Computed values

amorphous indium gallium zinc oxide with an atomic ratio of In:Ga:Zn = 3:1:1, O atom (bonded to 2 In and 1 Ga; to 3 In and 1 Ga without the defect; 1.82 Å from the defect) at interstitial H (charge -1; as a hydroxyl; nearest metals Ga at 2.5 Å, In at 2.7 Å, Ga at 2.7 Å, In at 2.9 Å and Ga at 3.1 Å) | r2SCAN (remark: not checked against measurements; a learned potential made the glass; it may ionize in a larger cell; metals trap two of the electrons, and in HSE06 such forms are almost never as stable as charge +1; includes a lasting rearrangement of the glass; without the cell's charged background, about 0.2 eV higher per unit of positive charge; with the core hole its sign may differ) | initial-state O 1s binding energy relative to the average for oxygen in the defect-free film 0.28 eV | ΔEB(O 1s, initial state) with respect to the same site in the defect-free cell -0.09 eV
Sc–O bond cleavage in Sc(OH)2(H2O)-OSc(OH)2(H2O) (a cluster model of Sc2O3) by HF together with H3O⁺ in aqueous solution, 3 additional explicit water molecules, 1 M preassociated etchant, incoming ligand binds to the metal first | B3LYP-D4/C-PCM (remark: this method missed its lab check; the metal has fewer neighbors than in many solids, so may react far more easily than its film; the metal may hold too few waters; ωB97M-V's barriers on metals are below measured ones; forms with a further bridge, which can be much lower, were left out) | G(top) − G(bottom) at 25 °C for the two points that set the ωB97M-V barrier 54.7 kJ mol⁻¹
wurtzite AlN in P63mc, Li-on-Al substitution paired with a S-on-N substitution, charge +1, spin 1, about Cs symmetry, nucleus: S with 3 Al at 2.22 to 2.25 Å and 1 Li at 2.27 Å, part of the defect, 3.03 Å from the atom with the most spin | r2SCAN on HSE06 geometries (remark: the sign means little, as η is near 1) | ³³S nuclear quadrupole coupling constant -3.96 MHz
fluorinated wurtzite ZnO (10-10) surface with an F coverage of 11.9 nm⁻², ligand transfer F* + SiF3Cl → Cl* + SiF4, which hands Cl to a top Zn atom (originally bonded to 4 F and 1 O), A = 1.34 nm² per surface cell | RPBE//r2SCAN+rVV10 (remark: r2SCAN+rVV10 missed its lab check on barriers; a higher saddle may lie on the way; other bonds change too; the product has a lower form; the saddle covers only a later part of the step; the saddle may be that of another motion; the surface is metastable, as it has a lower form) | highest overall barrier between any state and a later state, with the desorption step counted 1.85 eV
transition state in the aqueous oxidation of the Si-H bond of SiH2(SiH3)-H (a cluster model of silicon) by H2O2 with HCl, 3 further explicit waters, etchant at 1 mol/L, its parts already together, one-step oxidation; at this point: Si-O forms, H-O forms, Si-H breaks, O-O breaks and H transfer | ωB97M-V/SMD//B3LYP-D4 (remark: probably too high, as this functional overestimates saddles with a long O-O bond) | WBI(Si–H_leaving) 0.65 | central Si atomic charge (IAO) 0.46 e | IAO-derived partial atomic charge on the H being displaced -0.03 e | WBI of the forming Si–O bond 0.12
gas-phase protolysis TaH(NH2)2Cp2 + NH3 → Ta(NH2)3Cp2 + H2 | PW6B95-D3(BJ)//ωB97X-D3(BJ) (remark: the same calculation in ωB97M-V missed its lab check on activation energies) | 298 K activation enthalpy for the singlet channel measured from the separated-reactant asymptote 97.1 kJ mol⁻¹
amorphous Zr41Si11N48 with one added Re atom, relaxed from the largest voids, site-averaged | r2SCAN (remark: a learned potential made the glass) | QB(Re) at the TS of the lowest-Ea hop -0.40 e | Bader atomic volume of Re at the saddle point of the lowest-barrier jump 21.1 Å3 | magnetic moment of Re at the saddle point of the jump with the lowest migration barrier 0.1 Bohr magnetons | nearest-neighbour distance of Re at the saddle point of the lowest-barrier hop 2.18 Å
monoclinic HfO2, Ir-on-Hf substitution, charge -2, spin 1/2, about C1 symmetry, nucleus: O with 1 Ir at 1.93 Å and 2 Hf at 2.01 to 2.12 Å, 1.93 Å from the atom with the most spin | PBEsol on HSE06 geometries (remark: this charge is never the stable one) | isotropic hyperfine parameter a for ¹⁷O -0.91 MHz | A_dip(¹⁷O) (A∥ = A_iso + 2A_dip) -18.1 MHz | ¹⁷O nuclear quadrupole coupling e²Qq/h -3.30 MHz | integrated spin magnetization in the atom's Voronoi volume 0.120 electrons
freestanding (0001)-oriented film of wurtzite AlN (P63mc, 7 cation layers thick), 2×2 cell, 3 pairs of OH⁻ (+ face) and H⁺ (− face), 1 Al → Y per 33 Å² cell, dopants in the outermost cation plane at the − face | r2SCAN+rVV10 (remark: not checked against measurements; includes a lasting rearrangement of the host; sensitive to the arrangement of H) | Δ[E_vac(+P face) − E_vac(−P face)] on doping 1.94 eV
Os2Al3 in I4/mmm, O at a vacancy of Os near Os on Al's site, replacing one 2a Al atom | PBEsol + defect scattering theory (remark: not checked against measurements; spin-orbit coupling would change it; it's magnetic in only some functionals) | orientationally averaged specific residual resistivity (dilute limit) 93.9 μΩ cm per at.%
RuAl in Pm-3m, cleavage along a (110) plane doped with Si at Ru sites, 1.99 Si/nm² (1 per 4 in-plane primitive cells), charge-neutral cell, cleaved between planes 2.11 Å apart, Ru and Al in the outermost layer of both faces | r2SCAN+rVV10 on r2SCAN geometries (remark: not checked against measurements; r2SCAN probably overstates the clean faces' magnetism) | change in relaxed cleavage energy per silicon atom (energy of segregation from the crystal to the cleaved surface, negative means embrittlement) -1.45 eV | relative change in relaxed work of separation with respect to the pure crystal -8.5 % | relaxed W_sep (total for the two surfaces) 4.97 J/m^2
a-Si2N2O (1.7 NH2 nm⁻², 3.4 OH nm⁻², 3.4 NH nm⁻²), etch step (*N)(*O)2Si(NH2) + HF(g) → (*O)2SiF(NH2) + *NH (HF breaking the Si-N back bond), Si site, starting coordination 2 O (1.63, 1.64 Å) + 2 N (1.71, 1.72 Å), rupture of the 1.72 Å bond, lateral cell area 1.18 nm² | HSE06-D3(BJ)//r2SCAN+rVV10 (remark: one patch of a glass that a learned potential made; one site of one small amorphous model; the surface is metastable, as it has a lower form) | computed initial thin-slab band gap including surface states 5.19 eV | HOMO level of the slab before the etch step (E_vac = 0) -6.25 eV | E_LUMO (slab, before reaction, vs. vacuum) -1.06 eV | computed transition-state bandgap of the thin slab with surface states 5.24 eV